We ran HSE06 on a (110)-oriented surface of half-Heusler YbPtSb (4.6-Å-thick slab) and found that its workfunction is 3.33 eV.
We ran r²SCAN on a (0001)-oriented surface of Pt₂AuTe₃ (P3̄m1) (5.1-Å-thick slab) and found that its workfunction is 5.11 eV.
We ran vdW-DF-C09 on a (010) film of Sr4RhAg (about 14 Å thick (on the ordered crystal's own axes)) and found that its workfunction is 1.36 eV.
We ran HISS on a (010)-oriented surface of NbW₂Mo₃ (Cmmm) (4.7-Å-thick slab) and found that its workfunction is 3.70 eV.
We ran r²SCAN on a (112̄0)-oriented surface of BaSrPtZn (R3m) (6.7-Å-thick slab) and found that its workfunction is 2.68 eV.
We ran r²SCAN on a (110)-oriented surface of Hf₂ZrTaSi₂ (Fmm2) (6.7-Å-thick slab) and found that its workfunction is 3.45 eV.
When a (110)-oriented surface of Ba₃O₂ (I4₁md) (5.5-Å-thick slab) is calculated with TM, the workfunction is 2.35 eV.
We ran r²SCAN+rVV10 on a (101̄0)-oriented surface of Fe₂Co₃Ga (P3̄m1) (6.9-Å-thick slab) and found that its workfunction is 4.51 eV.